Relaxed structures from a DFT study of these cases:
- pentakis(dimethylamido)tantalum adsorbed on a full inhibitor layer of bis(dimethylamino)dimethylsilane (bound by SiMe2(NMe2)2 → SiC4H12N* + C2H6N*; 1.3 per nm²) on bare cubic TaN(100), distorted
- the reaction Ta(NMe2)5 → Ta(NMe2)4* + NMe2* (Ta(NMe2)5 = pentakis(dimethylamido)tantalum) at a full inhibitor layer of bis(dimethylamino)dimethylsilane (bound by SiMe2(NMe2)2 → SiC4H12N* + C2H6N*; 1.3 per nm²) on bare cubic TaN(100), distorted
- the reaction [C4H12NSi]* + Ta(NMe2)5 → NMe2* + [C4H12NSi]Ta(NMe2)4* (Ta(NMe2)5 = pentakis(dimethylamido)tantalum) at a full inhibitor layer of bis(dimethylamino)dimethylsilane (bound by SiMe2(NMe2)2 → SiC4H12N* + C2H6N*; 1.3 per nm²) on bare cubic TaN(100), distorted
- pentakis(dimethylamido)tantalum adsorbed on a full inhibitor layer of bis(dimethylamino)dimethylsilane (bound by SiMe2(NMe2)2 → SiC4H12N* + C2H6N*; 1.3 per nm²), less one molecule per cell, on bare cubic TaN(100), distorted
- the reaction Ta(NMe2)5 → Ta(NMe2)4* + NMe2* (Ta(NMe2)5 = pentakis(dimethylamido)tantalum) at a full inhibitor layer of bis(dimethylamino)dimethylsilane (bound by SiMe2(NMe2)2 → SiC4H12N* + C2H6N*; 1.3 per nm²), less one molecule per cell, on bare cubic TaN(100), distorted

They can include metastable forms and reference structures, such as a clean host or a free molecule. Learned potentials proposed many of the starting structures, and made any amorphous part.

A slab (C22H66N57Si2Ta49), relaxed in r2SCAN+rVV10 with the first 32 atoms held:
196
Lattice="12.4087 0 0 0 12.4087 0 0 0 27.5" pbc="T T F"
N 0 0 6
N 3.102 0 6
N 6.204 0 6
N 9.306 0 6
Ta 1.551 1.551 6
Ta 4.653 1.551 6
Ta 7.755 1.551 6
Ta 10.858 1.551 6
N 0 3.102 6
N 3.102 3.102 6
N 6.204 3.102 6
N 9.306 3.102 6
Ta 1.551 4.653 6
Ta 4.653 4.653 6
Ta 7.755 4.653 6
Ta 10.858 4.653 6
N 0 6.204 6
N 3.102 6.204 6
N 6.204 6.204 6
N 9.306 6.204 6
Ta 1.551 7.755 6
Ta 4.653 7.755 6
Ta 7.755 7.755 6
Ta 10.858 7.755 6
N 0 9.306 6
N 3.102 9.306 6
N 6.204 9.306 6
N 9.306 9.306 6
Ta 1.551 10.858 6
Ta 4.653 10.858 6
Ta 7.755 10.858 6
Ta 10.858 10.858 6
Ta 2.896 0.054 8.147
Ta 9.199 0.061 8.132
N 4.634 1.391 8.097
N 7.724 1.73 8.114
N 1.522 1.764 8.098
Ta 9.439 3.063 8.11
N 1.543 4.444 8.086
N 7.756 4.514 8.15
N 4.594 4.817 8.092
N 10.825 4.813 8.112
Ta 2.897 6.17 8.142
Ta 9.159 6.247 8.107
N 4.588 7.601 8.12
N 1.621 7.924 8.137
N 7.731 7.939 8.146
Ta 9.467 9.287 8.112
N 1.604 10.696 8.074
N 7.798 10.717 8.139
N 10.86 11.008 8.136
N 4.598 11.084 8.093
Ta 0.164 -0.001 8.219
N 10.885 1.393 8.15
Ta 3.275 3.089 8.16
Ta 6.035 3.126 8.227
Ta 0.13 6.219 8.224
Ta 6.251 6.2 8.234
N 10.871 7.6 8.162
Ta 6.068 9.334 8.197
Ta 3.303 9.355 8.161
Ta 6.293 12.406 8.23
Ta 12.24 3.081 8.316
Ta 12.345 9.294 8.257
Ta 7.646 1.441 10.203
Ta 4.786 1.49 10.207
Ta 1.457 1.556 10.192
Ta 10.929 4.563 10.212
Ta 1.482 4.711 10.177
Ta 7.628 4.745 10.223
Ta 4.766 7.672 10.222
Ta 7.625 7.654 10.245
Ta 10.982 10.74 10.227
Ta 4.773 10.901 10.207
Ta 7.638 10.948 10.228
N 3.097 0.005 10.35
N 3.135 3.114 10.334
N 9.241 3.134 10.315
Ta 4.747 4.716 10.307
N 9.299 6.206 10.308
Ta 1.401 7.889 10.25
N 9.275 9.308 10.306
Ta 1.489 10.817 10.293
N 3.047 6.26 10.362
N 3.156 9.284 10.362
N 9.313 12.383 10.356
N 12.359 0.01 10.485
Ta 10.936 1.685 10.511
N 12.375 6.215 10.537
Ta 10.946 7.862 10.452
N 6.251 3.091 10.562
N 6.238 9.31 10.593
N 0.124 3.171 10.684
N 6.179 12.4 10.879
N 6.267 6.234 11.28
N 0.047 9.38 11.282
H 8.925 0.796 12.592
N 10.781 1.785 12.558
H 8.417 7.544 12.604
N 10.563 7.655 12.561
N 4.553 4.656 12.703
H 10.26 5.539 12.743
N 1.667 10.988 12.673
H 3.756 11.242 12.748
H 2.186 0.618 12.787
H 2.964 6.056 12.801
H 9.118 9.162 12.766
H 3.218 9.556 12.837
H 0.434 0.293 12.888
H 4.06 2.619 12.905
H 2.473 4.355 12.866
Si 5.885 5.871 12.927
H 5.799 2.964 12.978
H 11.919 6.11 13.011
C 9.291 8.119 13.03
Si 0.313 9.777 12.955
H 0.169 2.758 13.062
C 9.52 1.483 13.2
C 3.229 5.08 13.199
C 10.871 6.376 13.16
C 2.99 10.569 13.161
H 10.9 11.49 13.192
C 1.418 12.347 13.186
C 4.817 3.323 13.275
H 4.384 7.818 13.347
H 8.922 2.397 13.375
H 7.757 4.27 13.357
C 11.6 2.534 13.49
H 1.644 7.743 13.543
H 6.491 10.423 13.46
H 8.038 11.278 13.509
H 5.305 0.125 13.625
H 6.816 1.019 13.702
H 11.13 3.494 13.769
C 11.358 10.712 13.813
C 7.259 5.075 13.907
C 5.231 7.348 13.856
H 6.022 8.099 13.927
H 9.187 8.007 14.124
C 0.993 8.444 14.073
H 10.58 10.022 14.138
C 7.256 10.826 14.141
H 9.664 1.005 14.182
H 8.02 5.818 14.155
H 10.666 6.381 14.243
C 6.074 0.493 14.318
H 3.21 5.107 14.296
H 3.054 10.631 14.254
H 1.494 12.376 14.282
H 11.742 1.972 14.427
H 4.751 3.348 14.37
H 0.17 7.872 14.499
H 7.705 10 14.694
H 11.754 11.214 14.702
H 6.886 4.652 14.845
H 4.914 7.092 14.872
H 1.574 8.879 14.891
H 5.621 1.204 15.007
N 6.687 11.806 15.047
H 9.493 11.31 15.891
H 7.296 8.064 16.242
H 3.985 12.225 16.222
H 7.673 2.077 16.306
H 5.839 9.075 16.265
H 10.399 0.335 16.394
H 6.228 3.072 16.568
H 3.161 10.743 16.745
C 9.815 11.884 16.76
C 6.676 8.725 16.869
C 6.928 2.369 17.048
Ta 6.809 11.745 17.02
C 3.773 11.594 17.087
H 10.506 11.25 17.34
N 7.462 9.84 17.366
N 8.68 12.332 17.537
N 6.208 1.215 17.559
H 9.233 8.719 17.639
H 6.274 8.106 17.686
N 4.997 11.125 17.7
H 7.44 2.926 17.846
H 3.147 12.177 17.781
H 4.491 2.314 18.119
C 8.527 9.343 18.209
H 9.733 1.528 18.405
C 5.252 1.648 18.555
H 4.066 9.472 18.622
C 9.104 0.672 18.695
H 9.077 10.165 18.66
C 4.719 10.324 18.867
H 4.748 0.794 19.001
H 8.13 8.71 19.018
H 8.242 1.049 19.247
H 5.645 9.933 19.293
H 9.705 0.057 19.384
H 5.743 2.217 19.359
H 4.202 10.902 19.651

A slab (C12H36N52Si2Ta48), relaxed in r2SCAN+rVV10 with the first 32 atoms held:
150
Lattice="12.4087 0 0 0 12.4087 0 0 0 22.5" pbc="T T F"
N 0 0 6
N 3.102 0 6
N 6.204 0 6
N 9.306 0 6
Ta 1.551 1.551 6
Ta 4.653 1.551 6
Ta 7.755 1.551 6
Ta 10.858 1.551 6
N 0 3.102 6
N 3.102 3.102 6
N 6.204 3.102 6
N 9.306 3.102 6
Ta 1.551 4.653 6
Ta 4.653 4.653 6
Ta 7.755 4.653 6
Ta 10.858 4.653 6
N 0 6.204 6
N 3.102 6.204 6
N 6.204 6.204 6
N 9.306 6.204 6
Ta 1.551 7.755 6
Ta 4.653 7.755 6
Ta 7.755 7.755 6
Ta 10.858 7.755 6
N 0 9.306 6
N 3.102 9.306 6
N 6.204 9.306 6
N 9.306 9.306 6
Ta 1.551 10.858 6
Ta 4.653 10.858 6
Ta 7.755 10.858 6
Ta 10.858 10.858 6
Ta 9.181 0.049 8.122
N 4.623 1.387 8.103
N 10.87 1.397 8.149
N 7.737 1.734 8.115
N 1.528 1.759 8.097
Ta 9.445 3.086 8.104
N 1.544 4.445 8.095
N 7.753 4.512 8.145
N 4.596 4.818 8.089
N 10.851 4.82 8.124
Ta 2.896 6.179 8.146
Ta 9.18 6.232 8.121
N 4.593 7.595 8.116
N 10.878 7.591 8.141
N 1.616 7.937 8.123
N 7.746 7.924 8.141
Ta 9.47 9.28 8.109
N 1.603 10.69 8.083
N 7.802 10.703 8.144
N 10.85 11.014 8.118
N 4.596 11.073 8.102
Ta 0.165 0 8.191
Ta 2.89 0.038 8.169
Ta 3.28 3.094 8.159
Ta 6.035 3.121 8.221
Ta 0.149 6.219 8.234
Ta 6.257 6.189 8.235
Ta 3.305 9.347 8.161
Ta 6.071 9.329 8.185
Ta 6.285 12.403 8.22
Ta 12.244 3.077 8.322
Ta 12.341 9.302 8.257
Ta 7.641 1.426 10.207
Ta 4.789 1.465 10.217
Ta 1.469 1.552 10.196
Ta 10.933 4.559 10.218
Ta 1.482 4.683 10.187
Ta 7.651 4.748 10.219
Ta 4.782 7.662 10.214
Ta 7.636 7.659 10.231
Ta 1.409 7.868 10.241
Ta 10.962 10.773 10.208
Ta 4.782 10.926 10.221
Ta 7.623 10.944 10.236
N 3.143 3.105 10.34
N 9.247 3.128 10.31
Ta 4.77 4.698 10.312
N 3.162 9.287 10.345
N 9.284 9.309 10.308
Ta 1.465 10.768 10.337
N 9.309 12.39 10.34
N 12.363 0.01 10.441
N 3.061 6.241 10.37
N 9.315 6.212 10.366
Ta 10.967 7.874 10.39
N 3.088 12.401 10.377
Ta 10.933 1.682 10.521
N 6.265 3.078 10.53
N 12.37 6.205 10.539
N 6.237 9.304 10.581
N 0.118 3.159 10.698
N 6.196 12.403 10.937
N 12.341 9.419 11.177
N 6.299 6.246 11.278
H 2.299 7.843 12.454
N 10.803 1.743 12.556
N 1.511 10.762 12.64
H 9.149 0.435 12.652
N 4.684 4.567 12.712
N 10.944 7.951 12.684
H 1.573 0.472 12.783
H 8.826 8.102 12.807
H 3.364 9.742 12.797
H 4.279 2.508 12.893
H 2.623 4.181 12.908
Si 5.96 5.842 12.923
H 3.052 5.898 12.851
H 11.804 6.031 12.944
Si 0.186 9.21 12.922
H 9.671 9.647 12.859
H 12.359 12.194 12.911
H 6.004 2.916 12.95
H 0.048 2.958 13.018
H 3.457 11.493 13.037
H 10.058 6.083 13.123
C 3.355 4.932 13.235
C 1.492 7.879 13.205
C 9.729 8.607 13.187
C 2.848 10.598 13.227
C 0.992 12.028 13.182
C 9.681 1.161 13.267
C 5.014 3.236 13.262
H 7.943 4.339 13.317
C 10.984 6.634 13.329
H 1.087 6.875 13.308
H 4.429 7.758 13.426
C 11.56 2.555 13.486
H 8.962 1.936 13.59
H 10.961 3.403 13.864
C 7.395 5.11 13.868
C 5.291 7.283 13.9
H 6.074 8.044 13.975
H 8.103 5.908 14.106
H 2.024 8.118 14.131
H 10.017 0.647 14.182
H 3.351 4.955 14.332
H 9.684 8.578 14.283
H 2.792 10.469 14.318
H 1.095 12.066 14.273
H 11.856 1.966 14.368
H 4.955 3.243 14.357
H 11.086 6.724 14.421
C 12.028 9.819 14.617
H 11.277 10.61 14.592
H 7.064 4.671 14.814
H 5 6.995 14.915
H 11.611 8.985 15.186
H 0.48 10.202 15.169

A slab (C22H66N57Si2Ta49), relaxed in r2SCAN+rVV10 with the first 32 atoms held:
196
Lattice="12.4087 0 0 0 12.4087 0 0 0 27.5" pbc="T T F"
N 0 0 6
N 3.102 0 6
N 6.204 0 6
N 9.306 0 6
Ta 1.551 1.551 6
Ta 4.653 1.551 6
Ta 7.755 1.551 6
Ta 10.858 1.551 6
N 0 3.102 6
N 3.102 3.102 6
N 6.204 3.102 6
N 9.306 3.102 6
Ta 1.551 4.653 6
Ta 4.653 4.653 6
Ta 7.755 4.653 6
Ta 10.858 4.653 6
N 0 6.204 6
N 3.102 6.204 6
N 6.204 6.204 6
N 9.306 6.204 6
Ta 1.551 7.755 6
Ta 4.653 7.755 6
Ta 7.755 7.755 6
Ta 10.858 7.755 6
N 0 9.306 6
N 3.102 9.306 6
N 6.204 9.306 6
N 9.306 9.306 6
Ta 1.551 10.858 6
Ta 4.653 10.858 6
Ta 7.755 10.858 6
Ta 10.858 10.858 6
Ta 9.172 0 8.119
Ta 2.925 0.07 8.132
N 4.691 1.368 8.106
N 10.854 1.398 8.143
N 7.763 1.722 8.096
N 1.508 1.757 8.108
Ta 3.262 3.051 8.132
Ta 9.467 3.108 8.107
N 1.553 4.455 8.089
N 4.575 4.788 8.095
N 10.855 4.844 8.107
Ta 2.885 6.194 8.142
Ta 9.149 6.204 8.101
N 4.585 7.592 8.113
N 7.741 7.914 8.132
N 1.614 7.95 8.138
Ta 9.457 9.333 8.127
N 1.6 10.727 8.082
N 7.766 10.694 8.147
N 10.879 11.026 8.112
N 4.639 11.094 8.088
Ta 0.151 0.015 8.227
N 7.747 4.49 8.161
Ta 0.133 6.243 8.208
Ta 6.25 6.159 8.225
N 10.837 7.616 8.161
Ta 6.065 9.332 8.209
Ta 3.289 9.366 8.173
Ta 6.052 3.117 8.254
Ta 12.245 3.091 8.296
Ta 12.336 9.313 8.255
Ta 6.365 12.382 8.285
Ta 7.67 1.441 10.186
Ta 1.445 1.564 10.196
Ta 4.738 1.582 10.197
Ta 10.93 4.565 10.204
Ta 1.488 4.669 10.173
Ta 7.645 4.716 10.242
Ta 4.757 7.639 10.191
Ta 7.623 7.624 10.224
Ta 1.391 7.914 10.235
Ta 10.964 10.741 10.222
Ta 4.729 10.771 10.188
N 3.081 0.008 10.327
N 9.254 3.135 10.296
Ta 4.754 4.676 10.314
N 9.312 6.189 10.292
N 9.28 9.277 10.327
Ta 1.479 10.827 10.297
N 9.35 12.388 10.302
N 3.129 3.114 10.366
N 3.052 6.231 10.358
Ta 10.946 7.829 10.447
N 3.146 9.26 10.424
N 12.357 0.012 10.494
Ta 10.93 1.675 10.477
N 12.402 6.207 10.494
N 6.218 9.255 10.547
Ta 7.698 10.933 10.457
N 6.278 3.079 10.606
N 6.083 0 10.65
N 0.106 3.168 10.711
N 6.314 6.181 11.303
N 12.385 9.428 11.308
H 8.623 1.168 12.512
N 10.64 1.802 12.53
N 10.615 7.47 12.545
H 9.907 10.417 12.538
N 7.881 10.983 12.502
H 8.825 8.599 12.619
N 4.58 4.603 12.712
H 10.438 5.346 12.681
H 2.177 7.713 12.703
N 1.663 10.982 12.685
H 1.777 0.674 12.805
H 2.889 5.869 12.787
H 8.613 6.838 12.777
H 3.487 9.911 12.806
H 0.126 0.027 12.914
H 4.248 2.53 12.896
H 8.863 2.884 12.947
H 2.538 4.139 12.926
Si 5.834 5.901 12.936
H 12.082 5.983 12.875
H 3.628 11.679 12.923
C 9.291 1.869 13.04
H 5.952 3.009 13.031
C 9.27 7.693 13.029
H 4.274 7.863 13.029
Si 0.511 9.59 12.951
H 5.892 11.437 12.971
H 0.14 2.462 13.118
C 11.038 6.207 13.09
C 3.235 4.935 13.216
C 3.025 10.81 13.211
C 9.151 10.902 13.169
C 1.16 12.264 13.208
C 4.934 3.295 13.29
C 11.526 2.42 13.495
C 1.526 8.118 13.487
C 6.862 11.321 13.458
H 9.551 11.883 13.462
H 11.227 3.455 13.735
C 5.068 7.444 13.653
H 5.853 8.206 13.719
H 7.73 4.503 13.846
H 0.863 7.319 13.817
H 7.081 12.27 13.98
H 9.242 1.587 14.104
H 9.24 7.777 14.133
H 9.085 10.284 14.078
C 7.047 5.271 14.216
H 10.881 6.161 14.182
H 6.767 10.552 14.247
H 3.229 5.01 14.311
H 2.182 8.382 14.322
H 3.022 10.748 14.309
H 1.243 12.302 14.303
H 11.525 1.862 14.447
H 4.819 3.313 14.38
C 11.888 10.034 14.442
H 11.356 10.981 14.37
H 7.651 6.091 14.608
H 11.171 9.239 14.648
H 4.657 7.281 14.654
H 5.309 1.08 14.752
H 6.487 4.845 15.056
H 0.167 10.105 15.293
H 4.828 11.895 15.336
C 4.85 0.545 15.594
H 3.813 0.901 15.686
H 7.19 8.688 15.718
H 4.715 9.387 15.831
H 8.786 11.554 15.855
H 9.789 0.546 16.258
H 6.191 2.737 16.417
C 9.374 12.015 16.651
N 5.582 0.748 16.83
C 7.249 8.973 16.778
C 4.921 9.583 16.893
H 10.217 11.345 16.874
H 8.267 9.314 16.976
N 6.294 10.02 17.094
C 5.664 2.155 17.186
H 4.22 10.356 17.228
H 4.662 2.593 17.312
H 7.065 8.065 17.372
H 4.701 8.664 17.455
Ta 6.623 11.815 17.848
N 8.551 12.242 17.83
H 6.202 2.284 18.13
H 9.637 1.528 18.492
C 9.281 0.555 18.859
H 10.164 12.396 19.185
H 4.256 0.569 19.435
H 8.646 0.727 19.729
N 6.02 11.885 19.736
C 4.77 0.027 20.23
H 7.65 10.721 20.379
H 4.097 11.651 20.603
C 6.726 11.152 20.774
H 4.948 0.725 21.06
H 6.116 10.332 21.181
H 6.997 11.81 21.612

A slab (C22H66N57Si2Ta49, net moment 1 μB), relaxed in r2SCAN+rVV10 with the first 32 atoms held:
196
Lattice="12.4087 0 0 0 12.4087 0 0 0 27.5" pbc="T T F"
N 0 0 6
N 3.102 0 6
N 6.204 0 6
N 9.306 0 6
Ta 1.551 1.551 6
Ta 4.653 1.551 6
Ta 7.755 1.551 6
Ta 10.858 1.551 6
N 0 3.102 6
N 3.102 3.102 6
N 6.204 3.102 6
N 9.306 3.102 6
Ta 1.551 4.653 6
Ta 4.653 4.653 6
Ta 7.755 4.653 6
Ta 10.858 4.653 6
N 0 6.204 6
N 3.102 6.204 6
N 6.204 6.204 6
N 9.306 6.204 6
Ta 1.551 7.755 6
Ta 4.653 7.755 6
Ta 7.755 7.755 6
Ta 10.858 7.755 6
N 0 9.306 6
N 3.102 9.306 6
N 6.204 9.306 6
N 9.306 9.306 6
Ta 1.551 10.858 6
Ta 4.653 10.858 6
Ta 7.755 10.858 6
Ta 10.858 10.858 6
Ta 2.925 0.067 8.134
N 4.687 1.363 8.115
N 10.845 1.405 8.138
N 7.769 1.715 8.092
N 1.515 1.755 8.131
Ta 3.261 3.046 8.131
Ta 9.462 3.125 8.11
N 1.555 4.455 8.087
N 4.576 4.784 8.088
N 10.87 4.843 8.107
Ta 2.886 6.195 8.145
Ta 9.153 6.187 8.101
N 4.591 7.586 8.118
N 7.747 7.904 8.125
Ta 9.457 9.342 8.128
N 1.602 10.723 8.08
N 7.758 10.69 8.149
N 10.886 11.026 8.128
N 4.637 11.086 8.106
Ta 9.173 12.395 8.118
Ta 0.151 0.016 8.22
N 7.74 4.485 8.189
Ta 6.254 6.15 8.228
Ta 0.138 6.243 8.211
N 10.834 7.619 8.157
N 1.613 7.949 8.166
Ta 6.062 9.328 8.211
Ta 3.289 9.357 8.177
Ta 6.053 3.112 8.255
Ta 12.25 3.088 8.304
Ta 12.338 9.316 8.257
Ta 6.359 12.378 8.283
Ta 7.669 1.433 10.185
Ta 1.439 1.573 10.208
Ta 4.746 1.574 10.2
Ta 10.926 4.566 10.206
Ta 1.49 4.679 10.172
Ta 4.758 7.631 10.192
Ta 7.621 7.616 10.221
Ta 1.397 7.92 10.247
Ta 10.964 10.747 10.229
Ta 4.728 10.772 10.196
N 3.079 0.012 10.327
N 9.253 3.132 10.3
Ta 4.75 4.672 10.316
Ta 7.642 4.706 10.255
N 9.311 6.186 10.289
N 9.28 9.277 10.324
Ta 1.48 10.829 10.301
N 9.349 12.387 10.304
N 3.13 3.108 10.362
N 3.054 6.231 10.366
Ta 10.948 7.834 10.444
N 3.147 9.262 10.432
N 12.358 0.014 10.493
Ta 10.929 1.677 10.482
N 12.403 6.212 10.495
N 6.22 9.251 10.541
Ta 7.701 10.926 10.467
N 6.277 3.073 10.609
N 0.106 3.176 10.714
N 6.086 12.401 10.654
N 6.301 6.182 11.301
N 12.386 9.429 11.313
H 8.628 1.154 12.51
N 10.641 1.804 12.528
N 10.604 7.469 12.535
H 9.918 10.425 12.536
N 7.885 10.971 12.503
H 8.818 8.605 12.606
N 4.573 4.6 12.705
H 10.437 5.343 12.659
H 2.183 7.721 12.724
N 1.662 10.989 12.682
H 1.77 0.682 12.805
H 2.884 5.871 12.788
H 8.598 6.843 12.754
H 3.485 9.917 12.815
H 0.121 0.031 12.915
H 4.238 2.526 12.898
H 8.857 2.871 12.947
H 2.527 4.139 12.911
Si 5.828 5.896 12.939
H 12.075 5.992 12.879
H 3.627 11.687 12.914
C 9.291 1.859 13.038
H 5.942 3.006 13.035
C 9.257 7.695 13.014
H 4.281 7.867 13.038
Si 0.511 9.597 12.959
H 5.888 11.388 12.983
H 0.137 2.472 13.122
C 11.027 6.207 13.081
C 3.226 4.932 13.208
C 3.024 10.821 13.21
C 9.156 10.896 13.172
C 1.155 12.27 13.207
C 4.924 3.292 13.289
C 11.523 2.424 13.497
C 1.526 8.127 13.502
C 6.861 11.281 13.466
H 9.543 11.878 13.476
H 11.216 3.456 13.738
C 5.069 7.437 13.662
H 5.859 8.192 13.738
H 7.753 4.512 13.799
H 0.862 7.328 13.83
H 7.069 12.226 13.998
H 9.245 1.576 14.101
H 9.219 7.774 14.116
H 9.095 10.27 14.073
C 7.057 5.254 14.195
H 10.854 6.154 14.169
H 6.78 10.501 14.245
H 3.218 4.996 14.304
H 2.175 8.395 14.341
H 3.021 10.772 14.307
H 1.239 12.306 14.301
H 11.521 1.864 14.447
H 4.806 3.314 14.378
C 11.886 10.041 14.446
H 11.35 10.986 14.38
H 7.645 6.076 14.605
H 4.654 7.274 14.661
H 11.171 9.243 14.653
H 5.405 1.211 14.92
H 6.515 4.792 15.027
H 0.164 10.11 15.298
H 4.934 11.956 15.283
H 3.764 0.865 15.495
C 4.823 0.582 15.609
H 4.52 9.416 15.735
H 6.944 8.622 15.933
H 8.657 11.201 16.024
H 9.543 0.322 16.125
C 9.191 11.864 16.707
C 4.604 9.673 16.802
H 5.622 2.814 16.854
N 5.255 0.727 16.985
C 6.88 8.939 16.985
H 3.914 10.498 17.001
N 5.963 10.052 17.147
H 10.083 11.331 17.068
H 7.884 9.222 17.308
H 3.998 2.374 17.416
H 4.264 8.799 17.378
C 5.059 2.084 17.458
H 6.566 8.062 17.571
N 8.329 12.262 17.803
Ta 6.396 11.818 17.956
H 9.304 1.709 18.139
H 5.391 2.182 18.495
C 8.995 0.803 18.68
H 9.901 0.363 19.123
H 8.333 1.1 19.495
H 4.037 0.202 19.694
N 5.98 11.847 19.904
H 7.819 10.998 20.463
C 4.685 12.185 20.463
H 4.178 11.305 20.888
C 6.855 11.262 20.905
H 4.782 0.516 21.272
H 6.422 10.354 21.348
H 7.045 11.968 21.727

A slab (C16H48N55SiTa49), relaxed in r2SCAN+rVV10 with the first 32 atoms held:
169
Lattice="12.4087 0 0 0 12.4087 0 0 0 25" pbc="T T F"
N 0 0 6
N 3.102 0 6
N 6.204 0 6
N 9.306 0 6
Ta 1.551 1.551 6
Ta 4.653 1.551 6
Ta 7.755 1.551 6
Ta 10.858 1.551 6
N 0 3.102 6
N 3.102 3.102 6
N 6.204 3.102 6
N 9.306 3.102 6
Ta 1.551 4.653 6
Ta 4.653 4.653 6
Ta 7.755 4.653 6
Ta 10.858 4.653 6
N 0 6.204 6
N 3.102 6.204 6
N 6.204 6.204 6
N 9.306 6.204 6
Ta 1.551 7.755 6
Ta 4.653 7.755 6
Ta 7.755 7.755 6
Ta 10.858 7.755 6
N 0 9.306 6
N 3.102 9.306 6
N 6.204 9.306 6
N 9.306 9.306 6
Ta 1.551 10.858 6
Ta 4.653 10.858 6
Ta 7.755 10.858 6
Ta 10.858 10.858 6
Ta 9.187 0.039 8.123
N 4.625 1.398 8.088
N 7.743 1.729 8.096
N 1.524 1.765 8.09
Ta 3.28 3.111 8.15
Ta 9.443 3.11 8.102
N 1.528 4.447 8.094
N 4.606 4.818 8.143
N 10.853 4.83 8.114
Ta 2.928 6.162 8.133
Ta 9.147 6.222 8.122
N 4.601 7.597 8.139
N 1.631 7.924 8.116
N 7.724 7.92 8.136
Ta 9.446 9.272 8.11
N 1.608 10.695 8.072
N 7.8 10.695 8.142
N 10.855 10.997 8.125
N 4.587 11.081 8.092
Ta 0.156 0.006 8.216
Ta 2.896 0.05 8.154
N 10.858 1.404 8.158
Ta 6.046 3.152 8.219
N 7.746 4.525 8.152
Ta 0.145 6.21 8.227
N 10.868 7.58 8.167
Ta 3.321 9.341 8.162
Ta 6.057 9.329 8.183
Ta 12.358 9.297 8.227
Ta 6.294 12.398 8.209
Ta 12.238 3.079 8.333
Ta 6.258 6.18 8.281
Ta 4.783 1.449 10.193
Ta 7.643 1.412 10.192
Ta 1.462 1.518 10.188
Ta 10.94 4.581 10.21
Ta 1.485 4.729 10.197
Ta 1.427 7.828 10.215
Ta 10.951 10.734 10.202
Ta 4.773 10.947 10.208
Ta 7.613 10.958 10.238
N 3.134 3.104 10.269
N 9.258 3.119 10.251
N 9.32 6.222 10.318
Ta 4.788 7.634 10.278
Ta 7.636 7.64 10.25
Ta 10.979 7.84 10.251
N 3.153 9.29 10.334
N 9.285 9.293 10.327
Ta 1.455 10.793 10.276
Ta 4.782 4.73 10.411
Ta 7.629 4.741 10.407
N 3.065 6.263 10.369
N 3.069 12.393 10.381
N 9.303 12.382 10.358
Ta 10.949 1.66 10.518
N 6.227 3.058 10.474
N 6.214 9.322 10.53
N 12.338 12.395 10.47
N 12.36 6.217 10.645
N 0.138 3.156 10.662
N 6.192 12.404 10.954
N 12.314 9.271 11.253
N 6.186 6.371 11.393
H 8.705 2.501 12.425
H 2.337 4.459 12.45
H 7.304 8.551 12.432
H 10.063 4.298 12.486
N 10.922 1.688 12.576
H 3.495 2.55 12.621
N 4.459 4.435 12.645
N 7.953 4.463 12.596
H 9.655 0.007 12.74
H 9.462 5.961 12.728
H 9.058 8.185 12.66
N 1.563 10.906 12.659
H 1.79 0.583 12.841
H 5.257 2.457 12.775
H 6.977 2.592 12.84
H 3.339 9.76 12.779
H 0.11 0.03 12.855
H 3.081 6.034 12.858
Si 0.396 9.533 12.882
H 3.562 11.516 12.888
C 7.947 3.052 12.991
H 12.197 3.324 12.966
C 9.291 4.923 12.984
C 3.148 4.968 13.025
C 4.377 3.03 13.069
H 2.27 7.861 13.085
C 8.079 8.295 13.163
C 2.92 10.678 13.182
C 1.111 12.2 13.195
C 10.177 0.727 13.372
Ta 6.252 5.815 13.431
C 11.658 2.538 13.493
H 5.463 8.856 13.494
H 0.699 7.19 13.552
C 1.326 8.087 13.588
H 10.626 10.5 13.647
H 8.169 9.195 13.794
N 7.732 7.125 13.928
H 9.433 1.216 14.017
H 8.22 2.962 14.045
H 10.844 0.182 14.054
H 12.392 1.959 14.078
H 2.918 4.742 14.071
H 9.455 4.772 14.057
C 11.442 9.928 14.089
H 4.265 2.958 14.156
H 10.985 3.002 14.23
H 2.913 10.629 14.278
H 1.153 12.204 14.292
N 4.892 7.011 14.376
C 5.121 8.443 14.447
H 11.024 8.977 14.431
H 1.56 8.29 14.637
H 9.693 7.148 14.684
H 4.2 8.965 14.72
H 6.273 2.652 14.777
C 8.656 7.058 15.046
H 11.801 10.467 14.971
N 6.383 4.73 15.211
H 2.929 6.873 15.169
H 5.879 8.692 15.21
C 3.963 6.624 15.424
C 6.38 3.333 15.61
H 4.014 5.553 15.608
H 8.577 6.119 15.58
H 8.493 7.887 15.752
H 7.301 3.065 16.151
H 5.547 3.141 16.306
H 6.426 6.554 16.307
H 4.199 7.14 16.365
C 6.441 5.478 16.467
H 7.358 5.229 17.02
H 5.604 5.213 17.126
